Al$_{4}$B$_{6}$O$_{15}$ (R3); r2SCAN's harmonic phonons, and in part a learned potential's expansion of a structure that it relaxed and DFT didn't; zero-point renormalization of the band gap (r2SCAN phonons) -1003 meV; E$_{g}$(300 K) − E$_{g}$(static) with r2SCAN phonons -1097 meV; band gap temperature coefficient near 300 K (r2SCAN phonons) -0.686 meV/K
chalcopyrite silver aluminum sulfide; r2SCAN's harmonic phonons, and in part a learned potential's expansion of a structure that it relaxed and DFT didn't; zero-point renormalization of the band gap (r2SCAN phonons) -156 meV; E$_{g}$(300 K) − E$_{g}$(static) with r2SCAN phonons -246 meV; band gap temperature coefficient near 300 K (r2SCAN phonons) -0.503 meV/K